TiCrN2 (P3m1) | GGA-PBE | net spin moment: 0.55 Bohr magnetons per atom
monoclinic SnSiO<sub>4</sub> (C2) | HSE | calculated minimum direct energy gap: 4.880 eV
tetragonal zinc silicon arsenide (ZnSiAs<sub>2</sub>) (P4/mmm) | GGA-PBEsol | volume per atom: 16.8 Å3/atom
tetragonal La<sub>2</sub>TiFeO<sub>6</sub> (P4/mmm) | GGA-PBEsol (remark: doubtful) | maximum local spin moment: 1.364 Bohr magnetons
PtReS2Se2 (P3m1) | GGA-PBE | electronic DOS in a window of about ±0.2 eV centered on the Fermi energy: 0.784 states/eV per atom
CdH<sub>2</sub>O<sub>2</sub>, two-dimensional structure | GGA-PBEsol | CBM depth below vacuum: 2.13 eV
monoclinic NbVO<sub>5</sub> (Cc) | GGA-PBE | E<sub>f</sub>: -2.46 eV/atom
Hg5Sb (R32) | GGA-PBE | electronic DOS in a window of about ±0.2 eV centered on the Fermi energy: 0.397 states/eV per atom
monoclinic arsenic triselenide (As<sub>2</sub>Se<sub>3</sub>) (C2/m) | LDA+SOC | calculated bandgap: 0.44 eV; vs lab value: As2Se3 (amorphous): optical gap 1.77 eV
rhombohedral Mg<sub>4</sub>TeSe<sub>3</sub> (R3m), (0001) in-plane biaxial strain of -3% | GGA-PBE | lattice strain Δd/d<sub>0</sub> of the (0001) planes: 2.288 %
monoclinic HfPtS<sub>4</sub> (P2/m), (001) in-plane biaxial strain of +0.8% | GW (G₀W₀@LDA) | calculated minimum direct energy gap: 1.484 eV
orthorhombic lead titanate (PbTiO<sub>3</sub>) (Amm2) | GW (G₀W₀@PBE) | calculated bandgap: 3.75 eV
cubic BaHf₂O₆Sr (Fm3̄m) | WC | m<sub>e</sub>*: 0.45 m_0
SbI3Cl8 (P-1), +1% uniaxial strain along [100] | PBE+D3 (remark: doubtful) | hole effective mass (harmonic mean over directions): 3.536 m_0
orthorhombic CSiO<sub>4</sub> (Cmmm) | MACE-MPA-0 (machine-learned potential) (remark: doubtful: it relaxed to a cell whose proportions differ from the given one's by over 8%) | volume per atom: 9.2 Å3/atom
rhombohedral CaRu<sub>2</sub>HfO<sub>6</sub> (R32) | revTPSS | electronic DOS in a window of about ±0.2 eV centered on the Fermi energy: 0.443 states/eV per atom | spin polarization near the Fermi level: -82.07 % | maximum local spin moment: 0.744 Bohr magnetons
orthorhombic Sr<sub>3</sub>Cr<sub>2</sub>InO<sub>8</sub> (Pmm2) | PBE+U | maximum local spin moment: 2.540 Bohr magnetons
tetragonal ZnGeO<sub>2</sub> (P4/nmm) | rev-vdW-DF2 | m<sub>e</sub>*: 0.50 m_0
tetragonal Cs<sub>2</sub>BaV<sub>4</sub>O<sub>12</sub> (P4/mmm) | PBE+U | hole effective mass (harmonic mean over directions): 2.778 m_0
rhombohedral PbSnI<sub>6</sub> (R3), -0.8% strain applied along the [11-20] axis | PBE0@PBE | calculated bandgap: 2.02 eV
orthorhombic InAl<sub>2</sub>N<sub>3</sub> (Cmc2<sub>1</sub>) | GGA-PBE | volume per atom: 12.2 Å3/atom
hexagonal Y<sub>2</sub>NiCoO<sub>6</sub> (P-6m2) | GGA-PBEsol (remark: not the ground state) | volume per atom: 11.8 Å3/atom
BaSrRu2O6 (Amm2), +1.2% biaxial strain in the (001) plane | GGA-PBEsol | unit-cell parameter a: 7.539 angstrom | b lattice parameter: 3.279 angstrom | c: 10.16 angstrom | volumetric mass density: 6.915 g/cm³ | average distance from each atom to its closest neighbor: 2.115 angstrom | minimum first-shell coordination distance d<sub>min</sub> of Sr: 2.531 angstrom
orthorhombic Pb<sub>2</sub>InN (Cmcm) | GGA-PBE | volume per atom: 24.2 Å3/atom